Simulation summary

| Crystal | Symmetry | Theory | Remark | net magnetic moment μ [μB per atom] |
|---|---|---|---|---|
| La4BiO4Br | Imma | r2SCAN | - | 0.00 |
| trigonal K2Ra2V3F12 | P3m1 | r2SCAN+rVV10 | the magnetic order is undecided | 0.16 |
| monoclinic MnFe3CoB5 | P2_1/m | r2SCAN | - | 0.02 |
| cubic KPdF3 | Pm-3m | r2SCAN | - | 0.00 |
| triclinic LaGdI5Br | P1 | r2SCAN | the magnetic order is undecided | 0.88 |
| ThIrSi3 | I4mm | r2SCAN | - | 0.00 |
| hexagonal TaN | P-62m | PBE | - | 0.00 |
| monoclinic KNbO2 | Cm | r2SCAN+rVV10 | - | 0.00 |
| monoclinic Co2F7 | Cm | r2SCAN | - | 0.11 |
| orthorhombic BaMnSb2 | Imm2 | r2SCAN | - | 0.00 |
| Lu2N2(CN2)3 | P6/mmm | r2SCAN+D3 | - | 0.00 |
| LiTl3SiS4 | R3m | PBE | - | 0.00 |
| tetragonal SrSmAlO4 | I4mm | r2SCAN | 4f moments left out | 0.00 |
| Hf2BrCl5 | Amm2 | r2SCAN+rVV10 | - | 0.00 |
| Sr2MgS3 | P-3m1 | r2SCAN+rVV10 | - | 0.00 |
| U2VO7(PO4) | I-4m2 | PBEsol | - | 0.00 |
| Na2BaFeO5 | P4/nmm | r2SCAN+U | - | 0.00 |
| monoclinic SrTa2O6 | C2/c | r2SCAN+rVV10 | - | 0.00 |
| orthorhombic CuCoSeCl | I2_12_12_1 | r2SCAN | - | 0.00 |
| orthorhombic CsSrBr2Cl | Cmcm | r2SCAN+rVV10 | - | 0.00 |
| monoclinic VO2F | Cc | r2SCAN+U | - | 0.00 |
| Ag2BaHg2O4 | P4/nbm | r2SCAN | - | 0.00 |
| rhombohedral CsGeCl3 | - | r2SCAN | - | 0.00 |
| triclinic NbTeICl2 | P-1 | r2SCAN+D4 | - | 0.00 |